Relaxed structures from a DFT study of an O vacancy near the interface of SiO2 on Si0.5Ge0.5(001) strained to Si

They can include metastable forms and reference structures, such as a clean host or a free molecule. Learned potentials proposed many of the starting structures, and made any amorphous part.

A reaction's end (Ge44H8O69Si89), relaxed in HSE06:
210
Lattice="10.8886 0 0 0 10.8886 0 0.5626 0.159 30.5215" pbc="T T T"
O 2.859 8.16 0.152
O 8.362 2.677 0.271
Si 4.401 4.154 0.646
Si 1.691 7.083 0.602
Si 3.927 9.321 0.645
Si 1.319 1.233 0.717
Si 7.273 1.547 0.779
Si 7.504 7.357 0.782
Si 9.142 9.114 0.76
Si 9.435 3.786 0.854
Si 2.802 5.403 1.883
Si 8.305 5.501 2.015
Ge 0.135 8.232 1.977
Ge 5.617 8.233 1.957
Si 2.796 10.871 2.023
Ge 5.711 2.8 2.068
Si 8.272 10.826 2.128
Ge 0.099 2.63 2.18
Ge 4.197 6.776 3.322
Ge 4.201 1.393 3.374
Si 1.527 4.088 3.399
Ge 9.703 6.801 3.444
Si 7.009 4.169 3.489
Si 1.478 9.554 3.45
Si 6.871 9.563 3.495
Ge 9.607 1.274 3.572
Si 2.875 2.778 4.801
Ge 5.543 5.445 4.847
Si 2.866 8.184 4.758
Si 8.295 8.205 4.805
Si 8.309 2.776 4.867
Ge 0.165 5.402 4.858
Ge 0.132 10.818 4.942
Ge 5.521 10.908 4.881
Ge 1.535 1.396 6.236
Ge 1.557 6.825 6.226
Ge 6.962 6.838 6.234
Si 4.142 9.524 6.229
Ge 6.95 1.406 6.26
Si 4.175 4.101 6.252
Si 9.652 4.08 6.266
Si 9.595 9.498 6.285
Si 8.289 5.421 7.626
Ge 5.563 8.23 7.644
Ge 11.024 8.182 7.648
Si 2.828 10.868 7.636
Ge 0.144 2.758 7.675
Ge 5.57 2.791 7.663
Si 2.852 5.438 7.661
Si 8.276 10.879 7.657
Ge 4.164 1.379 9.022
Ge 9.631 6.785 9.037
Ge 9.618 1.368 9.078
Si 1.524 4.1 9.07
Si 6.97 4.114 9.065
Ge 4.187 6.833 9.074
Si 1.498 9.544 9.051
Si 6.932 9.566 9.066
Si 8.281 8.185 10.402
Si 2.872 2.768 10.453
Si 8.282 2.773 10.48
Ge 5.588 5.438 10.476
Ge 11.002 5.402 10.468
Si 2.838 8.24 10.466
Ge 5.539 10.919 10.456
Ge 11.015 10.861 10.48
Ge 1.523 6.799 11.846
Si 9.579 9.504 11.813
Ge 1.554 1.375 11.858
Ge 6.892 1.43 11.895
Si 4.208 4.093 11.873
Si 9.618 4.09 11.899
Ge 6.988 6.83 11.88
Si 4.151 9.616 11.87
Ge 11.05 2.752 13.244
Ge 10.941 8.143 13.201
Ge 5.57 8.278 13.192
Si 8.208 10.825 13.175
Si 2.899 5.438 13.251
Si 8.277 5.412 13.322
Ge 5.537 2.824 13.398
Si 2.871 10.944 13.354
Ge 9.587 1.29 14.492
Si 1.451 9.48 14.532
Si 1.571 4.091 14.628
Ge 4.241 6.896 14.613
Ge 9.606 6.799 14.729
Si 6.891 9.571 14.671
Si 6.935 4.179 14.825
Ge 4.153 1.478 14.9
Si 10.921 10.742 15.815
Si 8.345 2.668 15.975
Ge 11.123 5.426 16.028
Si 2.769 8.194 15.957
Si 8.225 8.226 16.051
Ge 5.656 5.741 16.208
Ge 5.621 10.921 16.204
Si 2.983 3.127 16.285
O 1.054 0.848 16.619
Si 10.082 3.639 17.186
Si 1.975 6.448 17.289
Si 9.482 9.687 17.292
Si 3.98 9.6 17.354
Si 7.387 1.116 17.457
Si 3.992 4.786 17.57
Si 0.764 2.008 17.7
O 2.257 2.646 17.736
Ge 6.949 7.171 17.771
O 8.479 10.853 17.912
H 3.083 10.537 18.086
O 5.189 3.852 18.351
H 9.686 4.032 18.549
O 10.207 8.829 18.5
O 1.256 6.934 18.742
O 6.954 1.947 18.797
Si 5.359 8.559 18.876
O 11.164 1.294 19.067
Si 6.39 3.383 19.291
Si 10.769 7.563 19.346
O 7.6 4.466 19.415
O 3.289 4.899 19.394
O 9.651 6.38 19.437
H 2.507 5.435 19.588
Si 8.065 6.018 19.627
O 5.954 9.845 19.734
H 3.353 4.151 20.023
O 4.752 7.544 20.032
Si 10.911 1.242 20.646
O 5.792 3.175 20.776
O 11.139 8.118 20.824
O 9.333 1.18 21.04
O 7.798 6.332 21.217
Si 5.648 10.409 21.219
O 0.703 10.763 21.199
O 4.674 0.809 21.254
O 0.673 2.579 21.261
O 3.265 3.004 21.415
Si 4.585 7.68 21.637
Si 4.74 2.365 21.67
Si 10.949 9.396 21.789
O 7.041 10.875 21.868
O 1.62 4.939 21.963
O 3.073 7.226 21.997
O 4.906 9.22 22.043
O 9.357 9.642 22.001
Si 8.61 0.186 22.106
Si 1.811 3.315 22.113
O 5.579 6.716 22.457
Si 7.07 6.132 22.652
Si 2.365 6.068 22.87
O 7.007 4.573 23.107
O 5.212 2.574 23.197
O 0.762 9.123 23.208
O 8.804 0.798 23.58
O 1.697 2.752 23.607
O 3.513 5.243 23.646
O 7.776 6.962 23.852
Si 6.236 3.501 24.05
O 1.372 6.703 23.957
H 2.107 3.202 24.352
Si 0.683 8.088 24.436
O 7.253 2.524 24.824
O 10.057 7.761 24.805
Si 8.121 1.171 24.986
O 5.38 4.316 25.157
Si 3.971 5.091 25.179
Si 8.61 7.228 25.213
O 7.183 10.816 25.463
O 1.416 8.711 25.71
O 2.786 4.188 25.83
O 4.103 6.542 25.849
O 9.335 1.463 26.008
O 8.744 5.829 26.03
O 7.955 8.374 26.16
O 5.441 8.829 26.234
Si 6.883 9.557 26.444
H 2.879 10.635 26.434
O 0.784 2.685 26.668
Si 4.557 7.655 26.934
Si 2.163 9.456 26.933
Si 10.174 2.24 27.14
Si 2.057 3.561 27.134
O 9.385 3.621 27.482
Si 8.994 5.199 27.501
O 3.238 8.377 27.534
O 3.146 2.628 27.867
O 5.313 4.17 27.932
O 6.913 10.169 27.948
O 5.421 6.849 28.049
O 1.078 9.935 28.035
O 1.635 4.776 28.095
O 10.209 6.038 28.197
O 5.405 1.469 28.272
O 7.624 5.367 28.334
O 10.359 1.178 28.353
Si 4.598 2.84 28.541
Si 6.043 5.461 28.615
Si 6.167 0.241 29.019
Si 0.596 5.535 29.07
Si 11.032 10.764 29.065
O 9.926 9.761 29.705
O 1.423 6.716 29.797
O 5.097 10.233 29.842
H 7.77 7.277 29.875
O 7.252 0.922 29.993
O 4.445 3.153 30.12
O 10.905 4.481 30.132
O 5.779 5.389 30.215
O 0.99 0.347 30.348
H 2.492 2.303 30.276

A reaction's end (Ge44H8O69Si89), relaxed in HSE06:
210
Lattice="10.8886 0 0 0 10.8886 0 0.5626 0.159 30.5215" pbc="T T T"
O 2.855 8.169 0.16
O 8.358 2.685 0.279
Si 4.392 4.165 0.639
Si 1.686 7.092 0.606
Si 1.311 1.242 0.72
Si 3.921 9.331 0.652
Si 7.268 1.555 0.781
Si 7.496 7.366 0.785
Si 9.134 9.122 0.763
Si 9.428 3.797 0.86
Si 2.799 5.413 1.885
Si 8.297 5.51 2.018
Ge 0.128 8.241 1.979
Ge 5.612 8.243 1.963
Si 2.79 10.881 2.026
Ge 5.701 2.81 2.063
Si 8.267 10.835 2.132
Ge 0.097 2.644 2.184
Ge 4.193 6.783 3.327
Ge 4.196 1.402 3.374
Si 1.525 4.099 3.404
Ge 9.696 6.808 3.444
Si 7.002 4.176 3.487
Si 1.473 9.563 3.451
Si 6.868 9.571 3.501
Ge 9.606 1.283 3.573
Si 2.874 2.786 4.804
Ge 5.541 5.452 4.848
Si 2.862 8.195 4.76
Si 8.293 8.211 4.808
Ge 5.516 0.03 4.883
Si 8.305 2.786 4.866
Ge 0.159 5.413 4.859
Ge 0.131 10.826 4.944
Ge 1.534 1.404 6.239
Ge 1.55 6.838 6.225
Ge 6.96 6.845 6.237
Si 4.138 9.533 6.232
Ge 6.948 1.417 6.26
Si 4.177 4.105 6.253
Si 9.647 4.09 6.267
Si 9.595 9.504 6.285
Si 2.849 5.447 7.648
Si 8.287 5.429 7.631
Ge 5.561 8.238 7.643
Si 2.827 10.877 7.642
Ge 0.141 2.767 7.674
Ge 5.571 2.797 7.673
Ge 11.022 8.193 7.657
Si 8.276 10.886 7.65
Ge 4.166 1.384 9.033
Ge 9.628 6.792 9.045
Ge 9.615 1.372 9.072
Si 1.53 4.111 9.058
Si 6.972 4.121 9.076
Ge 4.176 6.839 9.063
Si 1.496 9.559 9.061
Si 6.936 9.575 9.059
Si 8.276 8.199 10.405
Si 2.869 2.784 10.451
Si 8.289 2.771 10.485
Ge 5.573 5.449 10.468
Ge 11.016 5.409 10.461
Si 2.841 8.246 10.465
Ge 5.55 10.92 10.46
Ge 11.011 10.88 10.488
Ge 1.523 6.812 11.848
Si 9.572 9.52 11.817
Ge 1.551 1.404 11.863
Ge 6.896 1.431 11.906
Si 4.206 4.1 11.877
Si 9.653 4.079 11.886
Ge 6.959 6.849 11.866
Si 4.167 9.608 11.868
Si 8.273 5.404 13.238
Ge 10.939 8.16 13.197
Ge 5.564 8.282 13.237
Si 8.21 10.831 13.2
Si 2.891 0.072 13.316
Ge 11.068 2.766 13.295
Si 2.899 5.451 13.255
Ge 5.53 2.823 13.401
Ge 9.589 1.29 14.529
Si 1.469 9.522 14.489
Si 1.599 4.137 14.677
Ge 9.545 6.797 14.651
Ge 4.223 6.885 14.655
Si 6.889 9.589 14.712
Si 6.984 4.177 14.765
Ge 4.145 1.464 14.902
Si 10.959 10.746 15.824
Si 2.76 8.259 15.936
Si 8.319 2.664 16.001
Ge 10.998 5.431 15.975
Si 8.229 8.2 16.046
Ge 5.76 5.744 16.148
Si 2.999 3.099 16.321
Ge 5.623 10.952 16.256
O 1.066 0.88 16.627
Si 10.053 3.643 17.194
Si 1.641 6.678 17.221
Si 9.517 9.641 17.27
H 2.722 5.683 17.4
Si 3.978 9.616 17.377
Si 7.433 1.1 17.529
Si 4.552 4.352 17.531
Si 0.749 2.03 17.721
O 2.221 2.715 17.754
Ge 6.965 7.151 17.796
O 8.502 10.795 17.814
O 5.697 3.275 18.004
H 3.079 10.535 18.129
H 9.69 4.087 18.548
O 10.089 8.873 18.598
O 1.153 7.116 18.721
Si 5.356 8.546 18.882
O 7.329 1.765 19.029
O 4.113 4.924 19.001
O 11.133 1.277 19.056
H 3.958 5.855 19.175
Si 6.613 3.184 19.336
Si 10.688 7.624 19.433
O 7.66 4.418 19.487
O 9.63 6.392 19.501
Si 8.057 5.987 19.674
O 5.978 9.809 19.74
O 4.694 7.543 20.025
Si 10.9 1.262 20.648
O 5.757 3.124 20.684
O 11.097 8.147 20.902
O 9.33 1.194 21.065
O 4.671 0.79 21.209
O 0.651 2.621 21.2
O 7.755 6.346 21.24
Si 5.653 10.404 21.215
O 0.7 10.791 21.218
O 3.237 2.949 21.496
Si 4.712 2.353 21.632
Si 4.548 7.686 21.645
O 1.592 4.97 21.925
Si 10.948 9.444 21.852
O 7.038 10.872 21.876
O 3.034 7.269 22.005
O 4.908 9.217 22.037
Si 8.599 0.217 22.134
Si 1.782 3.35 22.075
O 9.359 9.681 22.079
O 5.533 6.707 22.454
Si 7.024 6.134 22.672
Si 2.321 6.082 22.84
O 5.264 2.539 23.143
O 6.986 4.574 23.111
O 0.78 9.177 23.262
O 8.765 0.861 23.596
O 1.542 2.826 23.58
O 3.469 5.267 23.63
O 1.329 6.715 23.937
O 7.708 6.969 23.879
Si 6.211 3.491 24.041
H 1.981 3.246 24.323
Si 0.655 8.09 24.445
O 10.01 7.781 24.756
O 7.218 2.55 24.875
Si 8.092 1.198 25.011
O 5.322 4.299 25.126
Si 3.93 5.104 25.156
Si 8.583 7.241 25.213
O 7.166 10.828 25.473
O 2.745 4.219 25.827
O 4.096 6.549 25.838
O 1.353 8.655 25.766
O 9.308 1.471 26.037
O 8.745 5.845 26.033
O 7.945 8.384 26.175
O 5.429 8.837 26.235
Si 6.869 9.566 26.449
H 2.835 10.608 26.387
O 0.771 2.689 26.678
Si 4.545 7.659 26.927
Si 2.138 9.441 26.937
Si 2.044 3.572 27.13
Si 10.162 2.251 27.154
O 9.38 3.637 27.496
Si 8.991 5.215 27.504
O 3.23 8.38 27.538
O 3.146 2.641 27.849
O 5.322 4.174 27.928
O 5.41 6.854 28.044
O 6.9 10.174 27.957
O 1.628 4.774 28.111
O 1.083 9.952 28.058
O 10.207 6.053 28.202
O 5.397 1.477 28.279
O 7.622 5.389 28.338
O 10.353 1.191 28.371
Si 4.592 2.851 28.533
Si 6.039 5.471 28.61
Si 6.159 0.249 29.024
Si 0.591 5.545 29.074
Si 11.023 10.774 29.077
O 9.916 9.767 29.708
O 1.419 6.726 29.802
H 7.76 7.287 29.879
O 5.091 10.246 29.852
O 7.247 0.929 29.997
O 4.427 3.17 30.111
O 10.896 4.498 30.143
O 5.773 5.399 30.212
H 2.481 2.298 30.264
O 0.967 0.351 30.374

A reaction's end (Ge44H8O69Si89), relaxed in r2SCAN:
210
Lattice="10.8886 0 0 0 10.8886 0 0.5626 0.159 30.5215" pbc="T T T"
O 2.845 8.176 0.142
O 8.359 2.684 0.257
Si 4.384 4.155 0.634
Si 1.676 7.098 0.593
Si 3.916 9.338 0.635
Si 1.303 1.258 0.714
Si 7.266 1.556 0.771
Si 9.428 3.8 0.843
Si 7.482 7.368 0.764
Si 9.124 9.12 0.753
Si 2.786 5.408 1.872
Si 8.293 5.514 1.999
Ge 0.123 8.246 1.97
Ge 5.603 8.248 1.95
Si 2.794 10.898 2.012
Ge 5.704 2.813 2.057
Si 8.264 10.838 2.126
Ge 0.085 2.649 2.181
Ge 4.187 6.782 3.313
Ge 4.2 1.406 3.37
Si 1.516 4.101 3.401
Ge 9.693 6.809 3.433
Si 1.472 9.572 3.436
Si 7.003 4.179 3.478
Si 6.862 9.572 3.493
Ge 9.602 1.284 3.569
Si 2.858 8.197 4.75
Si 2.872 2.787 4.799
Ge 5.54 5.455 4.839
Si 8.29 8.211 4.803
Ge 5.516 0.031 4.881
Si 8.303 2.787 4.864
Ge 0.153 5.417 4.856
Ge 0.131 10.829 4.938
Ge 1.533 1.405 6.235
Si 4.178 4.107 6.248
Ge 1.546 6.843 6.22
Ge 6.957 6.846 6.232
Si 4.137 9.533 6.228
Ge 6.945 1.419 6.259
Si 9.646 4.091 6.267
Si 9.597 9.505 6.28
Si 8.284 5.432 7.632
Si 2.848 5.451 7.644
Ge 5.56 8.238 7.642
Si 2.825 10.88 7.641
Si 8.276 10.888 7.649
Ge 0.143 2.768 7.674
Ge 5.569 2.798 7.673
Ge 11.021 8.195 7.658
Ge 4.166 1.384 9.034
Ge 9.629 6.793 9.047
Ge 9.617 1.372 9.073
Si 1.53 4.112 9.058
Si 6.969 4.122 9.078
Ge 4.178 6.839 9.062
Si 1.495 9.56 9.064
Si 6.935 9.575 9.059
Si 8.277 8.199 10.409
Si 2.871 2.784 10.455
Si 8.291 2.772 10.487
Ge 5.571 5.45 10.474
Ge 11.016 5.408 10.463
Si 2.845 8.245 10.467
Ge 5.55 10.92 10.461
Ge 11.011 10.881 10.494
Ge 1.525 6.81 11.848
Si 9.575 9.52 11.824
Ge 1.552 1.405 11.87
Ge 6.898 1.431 11.905
Si 4.207 4.101 11.886
Si 9.655 4.08 11.892
Ge 6.961 6.848 11.873
Si 4.172 9.607 11.875
Si 8.277 5.406 13.249
Ge 10.943 8.155 13.2
Ge 5.57 8.282 13.247
Si 8.21 10.836 13.206
Si 2.893 0.073 13.324
Ge 11.069 2.766 13.305
Si 2.897 5.452 13.266
Ge 5.537 2.823 13.406
Ge 9.588 1.29 14.538
Si 1.47 9.516 14.493
Si 1.597 4.137 14.693
Ge 9.554 6.795 14.662
Ge 4.228 6.886 14.664
Si 6.896 9.59 14.724
Si 6.989 4.173 14.778
Ge 4.153 1.467 14.908
Si 10.967 10.748 15.829
Si 2.764 8.262 15.947
Si 8.327 2.661 16.024
Ge 10.999 5.431 16.001
Si 8.249 8.207 16.058
Ge 5.764 5.742 16.157
Si 3.01 3.101 16.333
Ge 5.63 10.957 16.269
O 1.085 0.9 16.6
Si 10.061 3.641 17.224
Si 1.646 6.681 17.239
Si 9.538 9.646 17.294
H 2.729 5.686 17.411
Si 3.979 9.625 17.386
Si 4.556 4.36 17.546
Si 7.44 1.094 17.553
Si 0.762 2.023 17.724
O 2.235 2.713 17.774
Ge 6.972 7.157 17.798
O 8.511 10.789 17.849
O 5.693 3.274 18.025
H 3.079 10.543 18.142
H 9.711 4.066 18.588
O 10.116 8.882 18.625
O 1.176 7.109 18.752
Si 5.364 8.551 18.882
O 11.147 1.226 19.04
O 4.139 4.931 19.029
O 7.331 1.763 19.054
H 3.882 5.845 19.18
Si 6.617 3.188 19.354
O 7.666 4.424 19.493
O 9.637 6.391 19.505
Si 10.703 7.62 19.456
Si 8.059 5.997 19.675
O 5.996 9.813 19.742
O 4.692 7.553 20.024
Si 10.911 1.244 20.635
O 5.773 3.136 20.711
O 11.103 8.129 20.936
O 9.34 1.184 21.05
O 4.676 0.794 21.208
O 0.663 2.617 21.16
O 7.752 6.363 21.241
Si 5.663 10.409 21.218
O 0.711 10.781 21.232
O 3.243 2.955 21.493
Si 4.718 2.356 21.643
Si 4.544 7.689 21.645
O 1.592 4.978 21.891
Si 10.956 9.437 21.875
O 7.043 10.884 21.886
O 3.024 7.284 22.006
O 4.921 9.217 22.043
Si 8.608 0.223 22.137
Si 1.779 3.356 22.051
O 9.364 9.68 22.1
O 5.513 6.688 22.45
Si 7.012 6.132 22.668
Si 2.317 6.08 22.826
O 6.996 4.566 23.1
O 5.26 2.536 23.162
O 0.79 9.175 23.289
O 8.78 0.889 23.591
O 1.515 2.841 23.558
O 3.466 5.255 23.612
O 1.322 6.693 23.934
O 7.676 6.975 23.883
Si 6.218 3.495 24.046
H 1.968 3.249 24.304
Si 0.648 8.067 24.454
O 9.996 7.762 24.739
O 7.223 2.557 24.892
Si 8.096 1.2 25.01
O 5.336 4.327 25.123
Si 3.929 5.109 25.142
Si 8.568 7.23 25.21
O 7.17 10.818 25.449
O 2.752 4.21 25.814
O 4.073 6.561 25.825
O 1.333 8.607 25.797
O 9.308 1.453 26.05
O 8.724 5.827 26.023
O 7.946 8.374 26.185
O 5.425 8.841 26.216
Si 6.87 9.562 26.437
H 2.811 10.588 26.353
O 0.766 2.693 26.666
Si 4.542 7.664 26.917
Si 2.129 9.429 26.939
Si 2.043 3.573 27.119
Si 10.162 2.25 27.158
O 9.373 3.631 27.501
Si 8.98 5.21 27.5
O 3.237 8.388 27.549
O 3.135 2.632 27.846
O 5.301 4.18 27.917
O 6.909 10.174 27.944
O 5.415 6.859 28.029
O 1.634 4.787 28.094
O 1.088 9.957 28.064
O 5.402 1.476 28.25
O 10.198 6.057 28.188
O 7.614 5.379 28.343
O 10.363 1.205 28.388
Si 4.587 2.845 28.521
Si 6.029 5.472 28.603
Si 6.159 0.25 29.006
Si 0.588 5.551 29.058
Si 11.024 10.777 29.083
O 9.906 9.769 29.697
O 1.407 6.743 29.783
O 5.082 10.245 29.827
H 7.741 7.301 29.855
O 7.245 0.93 29.984
O 4.438 3.146 30.108
O 10.903 4.491 30.124
H 2.432 2.325 30.24
O 5.754 5.402 30.207
O 0.965 0.339 30.391

A reaction's end (Ge44H8O69Si89), relaxed in r2SCAN:
210
Lattice="10.8886 0 0 0 10.8886 0 0.5626 0.159 30.5215" pbc="T T T"
O 2.866 8.168 0.123
O 8.381 2.674 0.249
Si 4.418 4.142 0.642
Si 1.695 7.092 0.581
Si 3.94 9.328 0.614
Si 1.327 1.261 0.713
Si 9.152 9.11 0.746
Si 7.292 1.546 0.767
Si 9.448 3.792 0.835
Si 7.51 7.359 0.756
Si 2.806 5.399 1.858
Ge 5.625 8.239 1.934
Si 8.317 5.505 1.995
Ge 0.149 8.238 1.966
Si 2.819 10.887 1.998
Ge 5.736 2.802 2.063
Si 8.291 10.827 2.118
Ge 0.106 2.647 2.176
Ge 4.209 6.774 3.297
Ge 4.222 1.395 3.362
Si 1.538 4.096 3.392
Ge 9.718 6.801 3.429
Si 1.498 9.565 3.428
Si 7.03 4.172 3.479
Si 6.883 9.563 3.479
Ge 9.625 1.277 3.56
Si 2.883 8.185 4.739
Si 2.892 2.778 4.787
Ge 5.558 5.448 4.829
Si 8.309 8.204 4.791
Si 8.328 2.776 4.859
Ge 0.178 5.407 4.851
Ge 0.152 10.822 4.928
Ge 5.538 10.907 4.87
Ge 1.554 1.397 6.223
Ge 6.966 1.407 6.247
Si 4.195 4.1 6.236
Ge 1.575 6.829 6.213
Ge 6.977 6.839 6.22
Si 4.16 9.52 6.216
Si 9.671 4.079 6.259
Si 9.614 9.499 6.27
Si 2.872 5.437 7.648
Si 8.304 5.423 7.615
Ge 0.152 8.182 7.635
Ge 5.581 8.228 7.633
Si 2.844 10.866 7.622
Si 8.292 10.88 7.646
Ge 0.166 2.757 7.667
Ge 5.586 2.789 7.652
Ge 4.182 1.374 9.008
Ge 9.652 6.782 9.026
Si 1.512 9.543 9.04
Ge 9.639 1.366 9.065
Si 1.547 4.096 9.061
Si 6.985 4.113 9.052
Ge 4.209 6.829 9.062
Si 6.948 9.564 9.056
Si 2.889 2.753 10.446
Si 8.305 8.184 10.391
Ge 5.55 10.914 10.447
Si 8.307 2.777 10.465
Ge 5.609 5.435 10.47
Ge 11.028 5.402 10.457
Si 2.854 8.232 10.451
Ge 11.026 10.854 10.472
Ge 1.538 6.802 11.843
Si 9.6 9.494 11.815
Ge 1.563 1.361 11.853
Ge 6.921 1.424 11.865
Si 4.224 4.086 11.858
Si 9.651 4.091 11.888
Ge 7.017 6.829 11.867
Si 4.159 9.605 11.86
Ge 11.06 2.735 13.241
Si 2.908 5.426 13.24
Ge 10.965 8.141 13.218
Ge 5.59 8.272 13.171
Si 8.224 10.826 13.164
Si 8.339 5.44 13.315
Ge 5.572 2.817 13.362
Si 2.854 10.907 13.354
Ge 9.609 1.263 14.497
Si 1.573 4.081 14.622
Ge 4.268 6.882 14.583
Si 1.452 9.445 14.599
Si 6.905 9.564 14.649
Ge 4.18 1.446 14.825
Si 7.008 4.161 14.763
Ge 9.659 6.808 14.785
Si 10.912 10.737 15.883
Si 8.388 2.673 15.962
Si 2.792 8.112 15.985
Ge 11.159 5.388 16.095
Ge 5.779 5.746 16.115
Si 8.254 8.277 16.069
Si 3.034 3.077 16.2
Ge 5.604 10.899 16.159
O 1.056 0.87 16.632
Si 10.095 3.616 17.252
Si 4.048 4.838 17.345
Si 3.964 9.6 17.332
Si 7.276 1.205 17.401
Si 1.979 6.41 17.421
Si 9.402 9.791 17.381
Si 0.84 2.03 17.741
O 2.371 2.601 17.676
Ge 6.937 7.215 17.744
H 3.043 10.541 18.029
O 8.375 10.974 17.955
O 6.618 2.127 18.592
H 9.605 3.984 18.591
O 4.813 4.175 18.675
O 1.19 7.174 18.67
O 10.037 8.949 18.653
Si 5.322 8.559 18.865
O 0.417 1.314 19.13
Si 6.161 3.514 19.307
O 1.547 4.521 19.303
H 2.304 3.934 19.421
O 7.434 4.535 19.354
O 9.617 6.391 19.376
Si 10.69 7.63 19.36
Si 8.02 6.051 19.595
O 5.938 9.822 19.741
O 4.708 7.511 19.993
H 1.408 4.938 20.165
Si 10.925 1.189 20.684
O 5.752 3.15 20.817
O 11.074 8.055 20.88
O 9.319 1.077 20.968
O 7.808 6.334 21.202
Si 5.631 10.366 21.239
O 0.7 10.691 21.218
O 4.673 0.774 21.294
O 0.603 2.489 21.44
O 3.209 2.902 21.542
Si 4.548 7.623 21.607
Si 4.708 2.333 21.726
Si 10.942 9.343 21.845
O 7.035 10.805 21.891
O 3.042 7.152 21.978
O 4.875 9.16 22.032
Si 8.604 0.15 22.104
O 1.561 4.866 22.078
O 9.357 9.604 22.1
Si 1.778 3.233 22.239
O 5.556 6.652 22.405
Si 7.06 6.109 22.629
Si 2.372 6.011 22.906
O 7.034 4.546 23.082
O 5.244 2.539 23.241
O 0.802 9.072 23.243
O 8.81 0.856 23.537
O 3.552 5.197 23.649
O 1.668 2.719 23.755
O 7.726 6.956 23.844
O 1.435 6.667 24.034
Si 6.272 3.492 24.06
H 2.137 3.175 24.463
Si 0.693 8.036 24.471
O 10.051 7.682 24.755
O 7.295 2.541 24.864
Si 8.16 1.178 24.973
O 5.44 4.337 25.167
Si 4.016 5.087 25.186
Si 8.595 7.196 25.191
O 7.23 10.806 25.433
O 4.129 6.555 25.832
O 1.353 8.666 25.784
O 2.844 4.183 25.861
O 9.39 1.436 25.99
O 8.71 5.793 26.01
O 7.983 8.358 26.151
O 5.467 8.841 26.22
Si 6.92 9.554 26.423
H 2.868 10.603 26.378
O 0.81 2.699 26.683
Si 4.586 7.664 26.923
Si 2.171 9.443 26.942
Si 10.2 2.233 27.134
Si 2.091 3.561 27.154
O 9.383 3.6 27.472
Si 8.995 5.179 27.484
O 3.267 8.38 27.535
O 3.162 2.604 27.887
O 5.31 4.177 27.928
O 6.962 10.168 27.93
O 5.454 6.857 28.039
O 1.681 4.788 28.11
O 1.134 9.957 28.076
O 5.448 1.467 28.237
O 10.226 6.026 28.151
O 7.641 5.35 28.347
O 10.376 1.182 28.361
Si 4.625 2.826 28.535
Si 6.056 5.462 28.611
Si 6.198 0.235 28.994
Si 0.607 5.545 29.049
Si 11.049 10.772 29.079
O 9.937 9.755 29.689
O 1.407 6.748 29.777
H 7.776 7.287 29.846
O 5.113 10.225 29.8
O 7.273 0.913 29.984
O 4.495 3.115 30.123
O 10.915 4.485 30.109
H 2.464 2.331 30.247
O 5.783 5.392 30.213
O 0.973 0.358 30.386
